First-principles data

With vdW-DF-C09, we obtain for Zn5SSe3Te (space group R3m) (cell parameters taken from Sn5SSe3Te) a DOS near EF (about ±0.2 eV) of 0.540 states/eV per atom.
Calculations on rhombohedral LaAlO3 (space group R-3c) (+2% uniaxial deformation along [11-20]) with DFT-r2SCAN (remark: without LO-TO splitting) yield a top zone-centre optical mode of 757 cm⁻¹.
With r²SCAN+rVV10, we obtain for intermetallic Co2RuSn (space group Fm-3m) a net magnetic moment μ of 1.26 μB/atom.
Calculations on intermetallic ScMnNiPt (space group F-43m) (cell parameters taken from ScMnRhPt) with DFT-PBEsol (remark: without LO-TO splitting) yield a top zone-centre optical mode of 241 cm⁻¹.
Calculations on CsRbK2Au2Sb2 (space group Pm) (-1% (001) biaxial strain) with DFT-PBEsol yield a calculated lowest direct bandgap of 1.018 eV.
With DFT-PBEsol, we obtain for MgZnGe2As4 (space group Pc) a formation energy per atom of -0.16 eV atom⁻¹.
Calculations on KTlI2 (space group R3m) with DFT-PBEsol yield an electron effective mass m* of 0.34 m_e.
With DFT-PBEsol, we obtain for AlGa3CO4 (space group Cc) an electron effective mass m* of 0.30 m_e.
With SevenNet-l3i5 (machine-learned potential), we obtain for Sn2Ge2S3Se (space group Cm) (remark: doubtful: it relaxed to a cell whose proportions differ from the given one's by over 8%) an average volume per atom of 24.7 Å³/atom.
With DFT-PBEsol, we obtain for Sr2LaYAg2Se6 (space group Cm) a mean bond length between the La site and its 6 nearest neighbours of 2.962 Å.
With optB86b-vdW, we obtain for Ga3B2P5 (space group R3m) (remark: doubtful: it includes the strain energy of another functional's geometry) a formation energy per atom of -0.19 eV atom⁻¹.
With DFT-HSE06, we obtain for MgZnSi2Sb3P (space group P1) (-1.6% uniaxial deformation along [001]) a lowest optical phonon frequency at Γ (imaginary shown as negative) of 60.92 cm⁻¹.
Calculations on Ba2MgInZn2Ga4 (space group C222) (-1.5% (001) biaxial strain) with CHGNet 0.3.0 (machine-learned potential) (remark: without LO-TO splitting) yield a top zone-centre optical mode of 172 cm⁻¹.
With SevenNet-l3i5 (machine-learned potential), we obtain for tin lead silicide (Sn2PbSi) (space group P-6m2) (remark: doubtful: it relaxed to a cell whose proportions differ from the given one's by over 8%) a VRH shear modulus G of 9.46 GPa, a modulus of elasticity (Hill average) of 26.15 GPa, an elastic stiffness constant C11 of 47.81 GPa, an elastic stiffness constant C12 of 27.58 GPa, an elastic stiffness constant C13 of 30.93 GPa and an elastic stiffness constant C33 of 62.30 GPa.
With OFR2, we obtain for yttrium platinum silicide (Y2Pt3Si) (space group R-3m) a DOS near EF (about ±0.2 eV) of 0.388 states/eV per atom.
Calculations on InGa3Te3S (space group P3m1) with r²SCAN+D3(BJ) yield a calculated lowest direct bandgap of 0.946 eV.